First-principles data

In2NaCsO2 (Cm, monoclinic)
functional: r2SCAN meta-GGA
mean Na-site bond distance (CN = 3): 2.675 Å